Simulation summary

At the DFT (LDA) level, antimony (I41/amd, tetragonal) shows a density of electronic states g(E) within roughly 0.4 eV on either side of the Fermi level of 0.533 states/eV per atom.